Simulation summary

Task: estimate the DFT (LDA) result for Ba2SrSb2 (space group P-3m1).
Answer: calculated band gap 0.31 eV

Q: What does HSE12s give for the (110) surface of TaPt (space group P4/nmm) (slab thickness = 7.1 Å)?
A: The calculated band gap is 0.00 eV.
When bulk TaPt (phase not stated) is measured, the band gap is 0 eV (a metal, no gap).

Task: estimate the hybrid DFT (HSE06) result for the (110) surface of MgAu8Ga2 (space group C2/m) (slab thickness = 7.7 Å).
Answer: calculated band gap 0.00 eV

Q: What does v2-sregTM give for the (100) surface of BaMgZnGa2 (space group I-4m2) (slab thickness = 6.8 Å)?
A: The calculated band gap is 0.00 eV.

Q: What does hybrid DFT (HSE06) give for Pd3Tl2SeS (space group R3m)?
A: The calculated band gap is 0.00 eV.

Task: estimate the HSE03 result for the (11-20) surface of Hf3N4 (space group R-3m) (slab thickness = 8.5 Å).
Answer: calculated band gap 1.50 eV
Experimentally, bulk Hf3N4 (cubic (c-Hf3N4), I-43d) has a band gap of 1.8 eV.

Task: estimate the DFT (LDA) result for the (110) surface of IrCoGe2 (space group Fm-3m) (slab thickness = 4.2 Å).
Answer: calculated band gap 0.00 eV

Task: estimate the DFT (LDA) result for AuInTe2 (space group I-42m).
Answer: calculated band gap 0.98 eV

Task: estimate the hybrid DFT (HSE06) result for Mg3Be3NiO8 (space group C2/m).
Answer: calculated band gap 3.32 eV

Task: estimate the hybrid DFT (HSE06) result for the (001) surface of Pt3AgCu8 (space group C2/m) (slab thickness = 6.4 Å).
Answer: calculated band gap 0.00 eV

Task: estimate the HISS result for the (100) surface of Ti5Si (space group Cmmm) (slab thickness = 3.9 Å).
Answer: calculated band gap 0.00 eV

Q: What does HSE06+D3 give for a sheet of AuAsTe (space group Pca21) (1 layer)?
A: The calculated band gap is 1.07 eV.

Task: estimate the vdW-DF3-opt1 result for La3Rh2In3 (space group P-62m).
Answer: calculated band gap 0.00 eV

Q: What does HSE12s give for a (110)-oriented slab of VWFe2 (thickness of about 8 Å, with substitution of the outermost Fe by Ni)?
A: The calculated band gap is 0.00 eV.

Task: estimate the MN15-L result for β-Ti.
Answer: calculated band gap 0.00 eV
When it is measured, the band gap is 0 eV (β (bcc), metallic, no gap).

Q: What does hybrid DFT (HSE06) give for the (001) surface of In2HfCl2Br4 (space group C2/m) (slab thickness = 17.9 Å)?
A: The calculated band gap is 3.74 eV.

Q: What does hybrid DFT (HSE06) give for the (010) surface of AgHg2InS4 (space group Cm) (slab thickness = 4.1 Å)?
A: The calculated band gap is 2.81 eV.

Task: estimate the hybrid DFT (HSE06) result for NaLiTe (space group Pnma).
Answer: calculated band gap 3.20 eV

Task: estimate the HSE03 result for alpha-WO3 (space group P4/ncc) (remark: doubtful: the cell's symmetry or starting geometry may have kept it from a lower structure).
Answer: calculated band gap 1.45 eV
In the lab, WO3 (phase not stated) shows a band gap of 2.8 eV (orthorhombic).

Task: estimate the DFT-PBEsol result for a (110)-oriented slab of Ir2Co2NiAl5 (t_film ≈ 8 Å, surface ∥ parent {101}_tet, Si replacing the outermost Al).
Answer: calculated band gap 0.00 eV

Task: estimate the hybrid DFT (HSE06) result for Ir2MgAl (space group P4/mmm).
Answer: calculated band gap 0.00 eV

Q: What does hybrid DFT (HSE06) give for the (11-20) surface of Zn2In2O5 (space group R3m) (3.4 Å film)?
A: The calculated band gap is 2.51 eV.
In experiments on Zn2In2O5 (phase not stated), the band gap is 2.9 eV (3.6e+20 carriers per cm³).

Task: estimate the PBEsol+DMFT result for the (010) surface of Sc3Mn2PdGe3 (space group Amm2) (11.3 Å film) (remark: not the ground state).
Answer: calculated band gap 0.00 eV

Task: estimate the TM result for the (100) surface of Cu2GeSeTe2 (space group Imm2) (slab thickness = 8.5 Å).
Answer: calculated band gap 0.00 eV

Task: estimate the rev-vdW-DF2 result for Bi2In2Sb2Se9 (space group C2/m).
Answer: calculated band gap 0.18 eV

Q: What does hybrid DFT (HSE06) give for Sc3MnNi2 (space group P4/mmm)?
A: The calculated band gap is 0.00 eV.

Q: What does DFT-PBEsol give for EuZn2Sn2 (space group P4/nmm)?
A: The calculated band gap is 0.00 eV.

Q: What does MS0 give for the (001) surface of Y2C (space group Fd-3m) (10.2 Å film)?
A: The calculated band gap is 0.00 eV.
In experiments on bulk Y2C (R-3m), the band gap is 0 eV (metallic, no gap).

Task: estimate the TM result for the (110) surface of ZrTe2 (space group C2/m) (slab thickness = 10.7 Å).
Answer: calculated band gap 0.00 eV

Task: estimate the hybrid DFT (HSE06) result for ZnHg2BiI3 (space group Pm).
Answer: calculated band gap 0.22 eV

Q: What does hybrid DFT (HSE06) give for the (110) surface of Y4CTe2 (space group C2/m) (slab thickness = 10.9 Å)?
A: The calculated band gap is 0.00 eV.

Q: What does r²SCANh give for Ge2BiSb3Te8 (space group Pm)?
A: The calculated band gap is 0.78 eV.